Relaxed structures from a DFT study of an O vacancy near the interface of SiO2 on 4H-SiC(1-100)

They can include metastable forms and reference structures, such as a clean host or a free molecule. Learned potentials proposed many of the starting structures, and made any amorphous part.

A periodic cell (C80H4O68Si112, charge +2), relaxed in r2SCAN:
264
Lattice="12.3112 0 0 0 10.0772 0 -0.1149 0.7693 25.09" pbc="T T T"
C 7.807 7.048 0.147
C 4.625 7.194 0.148
Si 7.628 5.137 0.16
Si 4.53 5.278 0.164
C 1.491 7.185 0.215
H 3.04 10.041 0.169
Si 10.745 5.118 0.339
Si 1.483 5.293 0.302
C 10.747 7.016 0.335
C 6.081 4.582 1.05
Si 6.098 2.695 1.137
Si 3.03 2.79 1.12
C 9.155 4.541 1.135
Si 3.058 7.773 1.125
Si 6.161 7.788 1.07
Si 9.184 2.694 1.229
Si 12.297 2.653 1.154
C 12.304 4.544 1.177
C 3.038 4.685 1.187
Si 9.218 7.79 1.214
Si 12.295 7.779 1.183
C 3.048 9.64 1.192
C 12.238 9.648 1.186
C 6.179 9.662 1.157
C 9.2 9.662 1.176
Si 1.502 0.206 2.042
Si 4.593 0.214 2.024
C 1.53 2.098 2.035
C 4.555 2.111 2.009
Si 7.665 0.203 2.097
Si 10.731 0.199 2.1
C 7.635 2.093 2.075
C 10.746 2.09 2.077
Si 6.11 5.226 2.874
Si 9.177 5.218 2.917
Si 12.278 5.211 2.949
Si 3.042 5.262 2.947
C 6.154 7.127 2.854
C 9.206 7.118 2.938
C 12.28 7.112 2.936
C 3.051 7.151 2.915
Si 1.509 2.72 3.82
Si 4.569 2.723 3.803
Si 7.649 2.718 3.837
Si 10.738 2.716 3.841
C 1.506 4.61 3.847
C 4.584 4.614 3.81
C 7.642 4.608 3.809
C 10.723 4.605 3.824
Si 1.51 7.762 3.828
Si 4.596 7.768 3.789
Si 7.659 7.753 3.824
Si 10.748 7.75 3.846
C 1.498 9.649 3.822
C 4.596 9.654 3.806
C 7.67 9.637 3.851
C 10.734 9.635 3.856
Si 3.043 0.2 4.705
Si 6.12 0.204 4.718
Si 9.201 0.199 4.746
Si 12.276 0.2 4.732
C 3.041 2.095 4.706
C 6.11 2.096 4.703
C 9.197 2.095 4.729
C 12.277 2.097 4.72
Si 1.493 5.242 5.623
Si 4.581 5.243 5.591
Si 7.65 5.242 5.596
Si 10.723 5.24 5.607
C 1.501 7.136 5.61
C 4.591 7.14 5.575
C 7.662 7.134 5.594
C 10.735 7.131 5.614
Si 3.032 2.722 6.48
Si 6.116 2.723 6.474
Si 9.198 2.724 6.507
Si 12.264 2.723 6.496
C 3.041 4.612 6.502
C 6.112 4.611 6.481
C 9.191 4.613 6.502
C 12.253 4.612 6.513
Si 3.047 7.759 6.489
Si 6.123 7.764 6.481
Si 9.197 7.762 6.502
Si 12.269 7.759 6.511
C 3.039 9.648 6.485
C 9.204 9.649 6.514
C 12.27 9.646 6.505
C 6.126 9.651 6.489
C 4.579 2.097 7.341
C 1.484 2.095 7.368
C 7.655 2.102 7.377
C 10.737 2.106 7.418
Si 1.495 10.278 7.386
Si 4.579 10.279 7.365
Si 7.662 10.286 7.387
Si 10.74 10.283 7.412
Si 3.036 5.242 8.29
Si 6.108 5.247 8.253
Si 12.242 5.245 8.3
Si 9.186 5.25 8.288
C 3.047 7.136 8.276
C 6.133 7.139 8.25
C 9.196 7.141 8.278
C 12.257 7.135 8.296
Si 1.469 2.715 9.138
Si 4.576 2.726 9.095
Si 7.647 2.735 9.149
C 7.637 4.62 9.143
Si 4.608 7.755 9.149
C 4.587 9.639 9.131
Si 10.739 2.733 9.209
C 1.468 4.604 9.164
C 4.589 4.614 9.179
C 10.7 4.622 9.249
Si 1.498 7.76 9.165
Si 7.661 7.772 9.162
Si 10.716 7.765 9.195
C 1.488 9.646 9.165
C 7.671 9.661 9.162
C 10.743 9.656 9.192
C 3.033 2.063 9.924
C 6.095 2.099 9.987
Si 3.046 10.245 10.019
Si 6.116 10.289 10.013
C -0.032 2.112 10.131
C 9.178 2.113 10.068
Si -0.035 10.284 10.104
Si 9.209 10.298 10.071
Si 1.458 5.25 10.933
Si 7.601 5.266 10.899
C 1.5 7.139 10.942
C 4.649 7.138 10.932
C 7.664 7.161 10.945
Si 4.612 5.245 10.993
C 10.693 7.163 11.005
Si 10.694 5.273 11.062
Si 3.008 2.715 11.62
Si 6.03 2.724 11.734
Si 9.202 2.704 11.844
C 3.005 4.601 11.756
Si 3.094 7.716 11.781
Si -0.044 7.775 11.829
Si 6.158 7.817 11.842
C 3.063 9.585 11.795
C 6.127 9.7 11.783
Si -0.034 2.763 11.949
C 6.153 4.59 11.91
C 9.044 4.595 11.894
Si 9.163 7.841 11.876
C -0.033 9.636 11.897
C 9.212 9.72 11.859
C 12.239 4.657 11.958
C 4.487 2.105 12.592
C 1.592 2.05 12.676
C 7.552 2.159 12.695
Si 1.558 10.216 12.712
Si 4.572 10.293 12.667
Si 7.642 10.349 12.696
C 10.712 2.089 12.765
Si 10.761 10.285 12.838
O 8.619 4.939 13.247
O 3.287 6.936 13.226
O 12.226 7.116 13.326
Si 2.982 5.351 13.462
O 6.385 7.467 13.469
O 8.973 7.564 13.498
Si 0.073 5.524 13.648
Si 7.008 4.535 13.686
H 10.666 2.487 13.79
O 7.286 2.864 13.915
O 2.096 2.537 13.965
Si 3.739 2.778 14.131
H 4.611 9.831 14.068
O 1.561 5.262 14.205
O 1.739 9.659 14.216
O 7.599 9.728 14.197
O 4.005 4.407 14.327
Si 7.659 8.101 14.326
O 10.838 9.781 14.394
O 11.389 5.116 14.843
O 4.213 2.038 15.448
O 2.852 7.651 15.714
Si 1.827 8.923 15.66
O 7.652 7.798 15.893
Si 11.228 9.333 15.921
Si 6.253 5.038 15.993
O 0.294 8.459 15.971
O 5.225 6.312 16.188
O 11.168 3.034 16.381
Si 11.461 4.63 16.391
O 9.987 8.584 16.623
O 7.717 5.142 16.665
Si 4.139 7.412 16.703
O 2.419 10.03 16.697
O 11.569 0.539 16.821
O 5.662 3.72 16.761
Si 4.363 2.772 16.887
O 4.771 8.919 16.943
O 0.618 4.852 17.078
O 3.14 3.786 17.182
O 10.308 5.355 17.243
Si 8.507 8.272 17.218
Si 11.814 1.979 17.429
Si 3.769 10.052 17.615
O 1.064 2.343 17.665
O 4.405 1.46 17.846
Si 1.665 3.844 17.829
Si 8.803 5.403 17.833
O 7.777 9.549 17.945
O 3.493 6.97 18.133
O 8.563 6.982 18.234
O 11.128 2.154 18.873
O 8.642 4.253 18.981
O 3.37 9.485 19.079
O 1.85 4.268 19.373
Si 3.431 7.908 19.463
Si 8.013 10.14 19.47
O 9.595 9.751 19.585
O 7.853 1.71 19.753
Si 8.501 3.193 20.227
O 4.834 7.655 20.206
O 2.103 7.571 20.308
O 11.729 8.161 20.292
Si 11.293 2.169 20.48
O 7.025 9.254 20.458
Si 10.699 9.365 20.693
Si 1.22 4.318 20.856
O 11.523 0.649 21.015
O 9.891 2.807 20.967
O 0.191 3.083 21.028
O 0.425 5.731 21.024
Si 0.657 7.337 20.985
Si 6.133 8.016 21.075
O 6.978 6.644 21.259
O 7.79 4.133 21.395
O 2.443 4.128 21.941
O 9.721 8.937 21.912
Si 7.825 5.58 22.138
O 9.27 6.367 22.352
O 0.67 7.902 22.501
O 5.548 8.332 22.552
Si 9.4 7.846 23.009
O 2.961 8.957 23.102
Si 2.743 4.5 23.479
Si 1.422 8.79 23.601
Si 4.498 8.929 23.595
O 7.338 5.416 23.699
O 0.771 10.297 23.672
O 4.969 10.498 23.735
O 4.092 5.418 23.752
O 7.651 0.892 23.857
O 10.497 0.865 23.883
O 1.456 5.414 23.902
O 8.047 8.235 23.903
H 10.695 5.467 24.022
O 10.637 8.125 24.054
Si 11.991 1.042 24.546
Si 6.174 1.124 24.544
Si 9.075 1.212 24.587
O 2.861 3.262 24.57
O 5.966 2.731 24.749
O -0.093 2.66 24.765
O 9.082 2.831 24.816

A periodic cell (C80H4O68Si112, charge +1, net moment 1 μB), relaxed in r2SCAN:
264
Lattice="12.3112 0 0 0 10.0772 0 -0.1149 0.7693 25.09" pbc="T T T"
Si 7.619 5.149 0.175
Si 4.519 5.282 0.175
C 7.779 7.059 0.17
C 1.48 7.187 0.222
C 4.608 7.197 0.155
H 3.027 10.042 0.176
Si 1.471 5.296 0.312
Si 10.737 5.131 0.353
C 10.738 7.027 0.353
Si 6.087 2.699 1.144
Si 3.018 2.792 1.129
C 9.144 4.545 1.141
C 6.069 4.584 1.055
Si 3.046 7.774 1.129
Si 6.155 7.785 1.065
Si 9.175 2.699 1.236
Si 12.286 2.655 1.163
C 12.292 4.545 1.183
C 3.026 4.686 1.192
Si 9.208 7.78 1.21
Si 12.281 7.776 1.187
C 3.035 9.641 1.199
C 12.226 9.648 1.193
C 6.164 9.663 1.163
C 9.187 9.662 1.183
Si 1.49 0.206 2.048
Si 4.583 0.214 2.029
C 1.518 2.099 2.04
C 4.543 2.112 2.014
Si 7.655 0.202 2.1
Si 10.717 0.198 2.104
C 7.624 2.095 2.079
C 10.734 2.091 2.082
Si 6.099 5.228 2.881
Si 9.166 5.221 2.924
C 6.141 7.128 2.857
C 9.195 7.12 2.946
C 12.271 7.114 2.943
C 3.039 7.152 2.919
Si 12.268 5.212 2.957
Si 3.031 5.263 2.954
Si 1.498 2.72 3.827
Si 4.558 2.723 3.809
Si 7.638 2.719 3.842
Si 10.727 2.717 3.847
C 4.573 4.615 3.814
C 7.631 4.608 3.813
C 10.712 4.605 3.829
Si 10.735 7.748 3.847
Si 1.499 7.762 3.832
Si 4.587 7.768 3.79
Si 7.649 7.752 3.823
C 1.486 9.649 3.828
C 4.583 9.655 3.811
C 1.495 4.61 3.852
C 7.657 9.638 3.855
C 10.722 9.635 3.861
Si 3.033 0.2 4.709
Si 6.109 0.203 4.72
Si 9.189 0.198 4.748
Si 12.265 0.2 4.734
C 3.029 2.096 4.711
C 6.099 2.097 4.706
C 9.185 2.096 4.733
C 12.265 2.097 4.724
Si 1.482 5.242 5.629
Si 4.569 5.243 5.595
Si 7.639 5.242 5.601
Si 10.713 5.241 5.613
C 1.489 7.137 5.615
C 4.579 7.14 5.578
C 7.649 7.134 5.597
C 10.724 7.132 5.617
Si 3.021 2.722 6.485
Si 6.105 2.723 6.477
Si 9.187 2.725 6.512
Si 12.252 2.724 6.502
C 3.029 4.613 6.506
C 6.101 4.611 6.483
C 9.18 4.614 6.505
C 12.242 4.614 6.516
Si 3.037 7.76 6.491
Si 6.113 7.764 6.483
Si 9.186 7.762 6.504
Si 12.258 7.76 6.514
C 3.027 9.648 6.489
C 9.192 9.65 6.518
C 12.258 9.647 6.509
C 6.113 9.651 6.492
C 4.567 2.097 7.343
C 1.472 2.097 7.372
C 7.643 2.102 7.379
C 10.725 2.108 7.421
Si 1.484 10.28 7.388
Si 4.568 10.279 7.366
Si 7.65 10.285 7.389
Si 10.728 10.285 7.414
Si 3.024 5.242 8.294
Si 6.096 5.246 8.256
Si 9.175 5.249 8.293
Si 12.229 5.246 8.305
C 3.035 7.137 8.279
C 6.121 7.138 8.253
C 9.184 7.142 8.281
C 12.245 7.138 8.3
Si 1.457 2.716 9.142
Si 4.565 2.725 9.098
C 7.624 4.62 9.143
C 4.574 9.638 9.133
Si 7.636 2.734 9.152
Si 10.723 2.735 9.216
C 1.457 4.606 9.166
C 4.577 4.614 9.181
Si 1.486 7.761 9.166
Si 4.597 7.754 9.15
Si 7.649 7.771 9.164
Si 10.704 7.768 9.198
C 1.475 9.647 9.167
C 7.658 9.66 9.164
C 10.729 9.659 9.195
C 10.689 4.626 9.251
C 3.021 2.065 9.924
C 6.082 2.098 9.989
Si 3.034 10.245 10.018
Si 6.103 10.288 10.014
C -0.045 2.116 10.132
C 9.165 2.115 10.07
Si 9.194 10.302 10.072
Si 12.263 10.289 10.104
Si 1.446 5.251 10.935
Si 7.594 5.261 10.902
C 1.488 7.142 10.944
C 4.637 7.135 10.933
C 7.653 7.16 10.949
Si 4.604 5.242 10.993
C 10.683 7.169 11.008
Si 10.676 5.277 11.068
Si 2.997 2.713 11.621
Si 6.024 2.719 11.74
C 2.994 4.601 11.756
Si 3.083 7.716 11.78
Si 6.146 7.817 11.841
Si 12.256 7.781 11.828
C 3.049 9.585 11.797
C 6.113 9.696 11.782
Si 9.177 2.712 11.852
C 6.142 4.589 11.908
C 9.044 4.601 11.883
Si 9.151 7.846 11.876
C -0.046 9.642 11.899
C 9.196 9.723 11.86
Si -0.048 2.766 11.953
C 12.229 4.663 11.959
C 4.476 2.104 12.592
C 1.578 2.055 12.671
C 7.546 2.157 12.688
Si 1.546 10.223 12.707
Si 4.56 10.293 12.663
Si 7.622 10.357 12.691
C 10.7 2.097 12.763
Si 10.744 10.294 12.832
O 8.602 4.952 13.246
O 3.275 6.936 13.228
O 12.217 7.122 13.329
Si 2.971 5.35 13.459
O 6.373 7.472 13.472
O 8.963 7.575 13.503
Si 0.064 5.528 13.644
Si 7.006 4.523 13.68
H 10.655 2.491 13.789
O 7.247 2.861 13.926
O 2.086 2.54 13.966
Si 3.729 2.778 14.125
H 4.597 9.83 14.065
O 1.552 5.266 14.208
O 1.725 9.671 14.217
O 7.582 9.736 14.197
O 3.993 4.407 14.329
Si 7.646 8.11 14.323
O 10.826 9.791 14.394
O 11.384 5.125 14.848
O 4.197 2.042 15.45
O 2.84 7.662 15.714
Si 1.816 8.934 15.656
O 7.641 7.811 15.894
Si 11.216 9.344 15.917
Si 6.244 5.042 15.977
O 0.284 8.471 15.975
O 5.215 6.319 16.184
O 11.155 3.045 16.389
Si 11.451 4.64 16.393
O 9.978 8.594 16.626
O 7.702 5.151 16.67
Si 4.131 7.42 16.697
O 2.409 10.038 16.697
O 11.555 0.549 16.823
O 5.65 3.731 16.76
Si 4.353 2.781 16.882
O 4.763 8.928 16.939
O 0.605 4.859 17.089
O 3.129 3.794 17.187
O 10.296 5.364 17.245
Si 8.496 8.282 17.217
Si 11.803 1.986 17.431
Si 3.761 10.061 17.611
O 1.053 2.349 17.666
O 4.395 1.469 17.846
Si 1.655 3.85 17.833
Si 8.789 5.412 17.833
O 7.769 9.559 17.951
O 3.487 6.979 18.129
O 8.553 6.992 18.235
O 11.123 2.159 18.878
O 8.631 4.263 18.984
O 3.366 9.494 19.077
O 1.843 4.266 19.38
Si 3.424 7.916 19.46
Si 8.003 10.148 19.479
O 9.585 9.76 19.595
O 7.844 1.721 19.761
Si 8.49 3.207 20.234
O 4.826 7.661 20.204
O 2.092 7.579 20.298
O 11.718 8.171 20.3
Si 11.283 2.175 20.486
O 7.011 9.262 20.462
Si 10.685 9.371 20.708
Si 1.213 4.324 20.862
O 11.511 0.657 21.022
O 9.883 2.818 20.97
O 0.182 3.09 21.034
O 0.419 5.739 21.019
Si 0.65 7.346 20.988
Si 6.12 8.023 21.083
O 6.964 6.65 21.265
O 7.784 4.148 21.401
O 2.433 4.136 21.949
O 9.706 8.944 21.921
Si 7.819 5.596 22.152
O 9.262 6.383 22.356
O 0.672 7.905 22.501
O 5.524 8.338 22.552
Si 9.391 7.859 23.034
O 2.946 8.97 23.109
Si 2.732 4.505 23.491
Si 1.409 8.792 23.613
Si 4.482 8.932 23.607
O 7.33 5.427 23.709
O 0.754 10.299 23.676
O 4.96 10.501 23.741
O 4.081 5.422 23.759
O 7.639 0.898 23.863
O 10.484 0.87 23.889
O 1.444 5.418 23.908
O 8.029 8.237 23.902
H 10.683 5.479 24.035
O 10.647 8.122 24.05
Si 11.976 1.042 24.557
Si 6.163 1.126 24.555
Si 9.062 1.212 24.599
O 2.85 3.264 24.576
O -0.104 2.66 24.772
O 5.953 2.734 24.755
O 9.071 2.833 24.822

A periodic cell (C80H4O68Si112, charge -1, net moment 1 μB), relaxed in r2SCAN:
264
Lattice="12.3112 0 0 0 10.0772 0 -0.1149 0.7693 25.09" pbc="T T T"
C 4.61 7.197 0.149
Si 7.63 5.164 0.185
Si 4.531 5.282 0.169
C 7.766 7.071 0.198
C 1.493 7.19 0.227
H 3.042 10.041 0.173
Si 1.482 5.299 0.316
Si 10.753 5.148 0.356
C 10.748 7.04 0.365
Si 6.1 2.699 1.142
Si 3.031 2.791 1.127
C 9.157 4.548 1.134
C 6.079 4.583 1.05
Si 3.06 7.772 1.125
Si 6.168 7.778 1.052
Si 9.188 2.704 1.232
Si 12.299 2.658 1.163
C 12.304 4.544 1.179
C 3.04 4.685 1.183
Si 9.218 7.764 1.194
Si 12.285 7.768 1.18
C 3.048 9.64 1.196
C 12.239 9.646 1.191
C 6.172 9.662 1.161
C 9.196 9.661 1.18
Si 1.504 0.204 2.044
Si 4.597 0.212 2.027
C 1.532 2.097 2.033
C 4.556 2.112 2.009
Si 7.668 0.198 2.095
Si 10.727 0.195 2.1
C 7.636 2.095 2.073
C 10.746 2.09 2.077
Si 6.115 5.228 2.879
Si 9.182 5.223 2.923
Si 3.052 5.262 2.949
C 6.153 7.128 2.852
C 9.211 7.12 2.946
C 12.289 7.114 2.94
C 3.058 7.151 2.914
Si 12.285 5.212 2.955
Si 1.516 2.719 3.822
Si 4.576 2.723 3.808
Si 7.654 2.719 3.839
Si 10.742 2.716 3.843
C 1.518 4.609 3.837
C 4.591 4.614 3.81
C 7.646 4.607 3.807
C 10.728 4.604 3.822
Si 7.667 7.748 3.817
Si 10.749 7.745 3.84
Si 1.518 7.76 3.825
Si 4.607 7.765 3.787
C 1.503 9.649 3.821
C 7.67 9.637 3.849
C 4.599 9.654 3.807
C 10.737 9.634 3.855
Si 3.051 0.199 4.705
Si 6.127 0.202 4.719
Si 9.204 0.197 4.744
Si 12.282 0.199 4.727
C 3.047 2.095 4.705
C 6.116 2.096 4.703
C 9.2 2.095 4.727
C 12.283 2.096 4.713
Si 1.511 5.241 5.614
Si 4.596 5.242 5.596
Si 7.659 5.241 5.601
Si 10.733 5.24 5.609
C 1.515 7.137 5.603
C 4.602 7.14 5.573
C 7.668 7.134 5.591
C 10.745 7.132 5.61
Si 3.045 2.722 6.483
Si 6.128 2.724 6.482
Si 9.204 2.725 6.512
Si 12.273 2.724 6.493
C 3.055 4.613 6.494
C 6.125 4.611 6.485
C 9.197 4.614 6.499
C 12.276 4.613 6.483
Si -0.029 7.761 6.503
Si 3.061 7.759 6.487
Si 6.136 7.762 6.486
Si 9.205 7.76 6.502
C 3.048 9.648 6.482
C 9.209 9.65 6.51
C 12.28 9.649 6.497
C 6.133 9.651 6.488
C 4.588 2.096 7.341
C 1.495 2.097 7.361
C 7.663 2.105 7.383
C 10.746 2.107 7.406
Si 1.505 10.279 7.381
Si 4.59 10.278 7.367
Si 7.67 10.286 7.394
Si 10.748 10.288 7.404
Si 3.058 5.24 8.288
Si 6.133 5.242 8.275
Si 9.197 5.246 8.3
Si 12.27 5.245 8.267
C -0.034 7.14 8.278
C 3.063 7.136 8.269
C 6.145 7.137 8.253
C 9.207 7.142 8.273
Si 1.482 2.717 9.136
Si 4.596 2.725 9.104
C 1.491 4.607 9.143
C 4.596 9.637 9.129
Si 7.663 2.748 9.172
Si 10.739 2.742 9.207
C 4.602 4.613 9.174
C 7.648 4.633 9.177
C 10.755 4.63 9.174
Si 1.512 7.761 9.155
Si 4.622 7.751 9.152
Si 7.675 7.763 9.176
Si 10.731 7.772 9.18
C 1.498 9.648 9.158
C 7.678 9.655 9.16
C 10.751 9.663 9.176
C 3.045 2.063 9.92
C 6.105 2.1 9.997
Si 3.057 10.244 10.015
Si 6.128 10.293 10.017
C -0.02 2.116 10.114
C 9.191 2.115 10.069
Si -0.031 10.291 10.09
Si 9.213 10.316 10.064
Si 1.478 5.247 10.916
C 1.515 7.14 10.929
C 4.66 7.129 10.93
Si 4.645 5.229 11
Si 7.658 5.258 11.022
Si 10.729 5.273 10.988
C 7.681 7.163 10.959
C 10.718 7.172 10.97
Si 3.024 2.709 11.621
C 3.017 4.596 11.746
C 9.21 4.573 11.67
Si 6.058 2.726 11.769
Si 3.108 7.708 11.773
Si -0.039 7.778 11.802
Si 6.172 7.819 11.839
C 3.067 9.579 11.794
C 6.131 9.695 11.776
C 9.22 9.732 11.838
Si -0.028 2.768 11.935
Si 9.195 2.768 11.885
C 6.143 4.579 11.94
C -0.044 4.663 11.913
Si 9.189 7.849 11.863
C -0.029 9.639 11.884
C 4.49 2.096 12.605
C 1.594 2.05 12.654
C 7.579 2.159 12.7
Si 1.558 10.221 12.687
Si 4.583 10.288 12.66
Si 7.643 10.361 12.695
C 10.737 2.105 12.751
Si 10.752 10.311 12.806
O 3.272 6.927 13.226
O 12.22 7.117 13.304
Si 2.962 5.338 13.448
O 6.37 7.493 13.461
O 9.048 7.652 13.491
Si 0.052 5.516 13.598
H 10.708 2.489 13.78
Si 6.916 4.496 13.844
O 8.266 5.292 13.783
O 2.087 2.512 13.967
O 7.193 2.821 13.956
Si 3.729 2.76 14.136
H 4.609 9.817 14.06
O 1.534 5.26 14.186
O 1.715 9.673 14.207
O 7.604 9.7 14.186
Si 7.682 8.056 14.296
O 3.944 4.391 14.35
O 10.828 9.829 14.383
O 11.372 5.092 14.799
O 4.181 2.042 15.483
Si 1.766 8.933 15.641
O 2.783 7.662 15.723
O 7.628 7.787 15.883
Si 11.176 9.354 15.897
O 0.236 8.473 15.957
Si 6.112 4.979 16.055
Si 11.364 4.628 16.344
O 5.118 6.303 16.255
O 11.079 3.029 16.381
O 9.948 8.598 16.609
Si 4.05 7.41 16.729
O 2.322 10.031 16.713
O 11.502 0.538 16.847
O 7.537 5.146 16.814
Si 4.245 2.768 16.928
O 5.526 3.724 16.957
O 4.672 8.921 17.002
O 0.495 4.858 17.097
O 3 3.777 17.154
O 10.193 5.358 17.165
Si 8.469 8.274 17.195
Si 11.715 1.985 17.44
Si 3.653 10.049 17.65
O 0.955 2.353 17.716
Si 1.552 3.859 17.834
Si 8.722 5.418 17.84
O 4.25 1.463 17.903
O 7.753 9.562 17.94
O 3.376 6.972 18.153
O 8.547 7.009 18.247
O 11.024 2.163 18.887
O 8.663 4.277 19.022
O 3.249 9.479 19.116
O 1.779 4.295 19.376
Si 3.368 7.901 19.484
Si 7.988 10.145 19.466
O 9.567 9.749 19.593
O 7.837 1.721 19.764
O 4.806 7.67 20.172
Si 8.48 3.211 20.251
O 11.696 8.155 20.324
O 2.073 7.529 20.361
O 6.989 9.263 20.448
Si 11.244 2.166 20.49
Si 10.659 9.361 20.714
Si 1.175 4.321 20.87
O 11.498 0.646 21.008
O 9.856 2.802 21.016
O 0.155 3.075 21.023
Si 0.617 7.328 21.027
O 0.366 5.724 21.062
Si 6.099 8.02 21.065
O 6.939 6.646 21.254
O 7.767 4.154 21.415
O 2.408 4.131 21.946
O 9.678 8.958 21.927
Si 7.81 5.612 22.157
O 9.248 6.402 22.346
O 0.66 7.906 22.526
O 5.493 8.334 22.527
Si 9.382 7.875 23.056
O 2.943 8.979 23.109
Si 2.731 4.507 23.488
Si 1.41 8.794 23.628
Si 4.48 8.931 23.609
O 4.084 5.42 23.747
O 7.328 5.445 23.714
O 0.761 10.305 23.674
O 4.974 10.496 23.734
O 7.648 0.904 23.861
O 10.493 0.874 23.888
O 1.45 5.425 23.906
O 8.009 8.236 23.894
H 10.695 5.492 24.038
O 10.663 8.115 24.032
Si 11.983 1.042 24.563
Si 6.173 1.122 24.558
Si 9.071 1.212 24.604
O 2.855 3.265 24.569
O -0.093 2.662 24.769
O 5.96 2.732 24.75
O 9.082 2.834 24.818
